First-principles data

According to GFN1-xTB (tight binding), TiPd$_{7}$ (#225) (+3% biaxial strain in the (001) plane) has a strain energy of 9.458 meV atom⁻¹ and an avg. in-plane stress (+ = tension) of 3.149 GPa.
According to r2SCAN, ordered Pt$_{3}$Te$_{1.5}$Se$_{0.5}$ (#146) has a lowest q = 0 optical phonon frequency ν$_{opt}$ (minus sign if imaginary) of 47.61 cm⁻¹.
At the PBEsol level, Li2ThGeS4 (P2/m) shows a bulk elastic modulus of 48 GPa.
According to HISS, RhIn2 (Fm-3m) has a density of electronic states g(E) within roughly 0.2 eV on either side of the Fermi level of 0.396 states/eV per atom, a mean carrier speed at the Fermi energy of 11.33 10⁵ m/s, a G$_{Hill}$ of 32.81 GPa, a VRH-averaged elastic modulus E of 89.64 GPa, an elastic stiffness coefficient c$_{11}$ of 155.6 GPa and an elastic stiffness coefficient c$_{12}$ of 89.71 GPa.
According to HSE06, Ti3Mo2 (R-3m) (+1% biaxial strain in the (0001) plane) (remark: without LO-TO splitting) has a maximum zone-center phonon frequency (no LO-TO splitting) of 262 cm⁻¹.
According to MACE-MPA-0 (machine-learned potential), YIr (#194) has a G$_{Hill}$ of 38.40 GPa, a VRH-averaged elastic modulus E of 103.1 GPa, an elastic stiffness coefficient c$_{11}$ of 141.8 GPa, an elastic stiffness coefficient c$_{12}$ of 69.36 GPa, an elastic stiffness coefficient c$_{13}$ of 98.30 GPa and an elastic stiffness coefficient c$_{33}$ of 210.0 GPa.
According to PET-OMat-S (machine-learned potential), TaNiGe (P63mc) has a G$_{Hill}$ of 84.54 GPa, a VRH-averaged elastic modulus E of 218.8 GPa, an elastic stiffness coefficient c$_{11}$ of 294.8 GPa, an elastic stiffness coefficient c$_{12}$ of 134.9 GPa, an elastic stiffness coefficient c$_{13}$ of 113.7 GPa and an elastic stiffness coefficient c$_{33}$ of 283.3 GPa.
According to vdW-DF3-opt2, AuMg$_{3}$Zn$_{2}$ (#38) has an atomic volume of 17 Å³ per atom.
At the vdW-DF2 level, Cu$_{2}$Si (#71) (remark: doubtful: it relaxed to a cell whose proportions differ from the given one's by over 8%; without LO-TO splitting) shows a maximum zone-center phonon frequency (no LO-TO splitting) of 255 cm⁻¹.
According to PBEsol, Li$_{2}$CdI$_{4}$ (#111) has an atomic volume of 35 Å³ per atom.
At the LDA level, CuCrO2 (Cmcm) (-1.5% uniaxial strain along [100]) shows a net spin moment of 0.0 μB per atom.
According to r2SCAN, NaAgS (#67) has a lowest q = 0 optical phonon frequency ν$_{opt}$ (minus sign if imaginary) of 44.83 cm⁻¹.
At the r2SCAN level, Ba$_{2}$SrWO$_{6}$ (#12) (remark: doubtful: the cell and its end members may not have kept one structure) shows a mixing energy relative to Ba$_{3}$WO$_{6}$ and Sr$_{3}$WO$_{6}$ in the C2/m structure of -65.57 meV atom⁻¹.
According to optB88-vdW, Y$_{2}$N (#164) has an atomic volume of 21 Å³ per atom.
According to M06-2X, TaPtAl (F-43m) (-3.6% uniaxial strain along [110], other dimensions held) has a calculated band gap E$_{g}$ of 3.2 eV.
At the r2SCAN level, W$_{5}$Au (#65) shows a density of electronic states g(E) within roughly 0.2 eV on either side of the Fermi level of 0.502 states/eV per atom.
According to PBEsol, In2Al4P3Sb3 (P3m1) (-1% biaxial strain in the (11-20) plane) has an atomic volume of 26 Å³ per atom.
According to r2SCAN, BaMgSe$_{2}$ (#59) has a formation enthalpy of -1.9 eV/atom.
At the r2SCAN level, TaNb$_{4}$Mo (#65) shows a density of electronic states g(E) within roughly 0.2 eV on either side of the Fermi level of 1.171 states/eV per atom.
According to r2SCAN, NbFe$_{2}$ (#139) has a formation enthalpy of 0.0 eV/atom. Experiment gives NbFe2 (P63/mmc) a formation enthalpy of -11.1 kcal/mol (298 K).
According to PBEsol, MgSc2O (R3m) has an elastic stiffness coefficient c$_{13}$ of 36.28 GPa, an elastic stiffness coefficient c$_{33}$ of 154.9 GPa, an elastic stiffness coefficient c$_{44}$ of 11.00 GPa, a Poisson's ratio (Voigt–Reuss–Hill average) of 0.375, a longitudinal acoustic velocity (polycrystalline average) of 5.878 km/s and a shear sound speed (polycrystalline) of 2.630 km/s.
At the LDA level, La$_{4}$Se$_{3}$SAt$_{4}$ (#8) shows a formation enthalpy of -1.8 eV/atom.
According to TM, AgZn$_{2}$AlS$_{4}$ (#121) (on the lattice of NaZn2AlS4) has a calculated band gap E$_{g}$ of 1.9 eV.
At the SevenNet-l3i5 (machine-learned potential) level, Sr$_{3}$Ga$_{3}$Ge$_{2}$SbO$_{14}$ (#150) (+1.5% biaxial strain in the (0001) plane) shows an atomic volume of 14 Å³ per atom.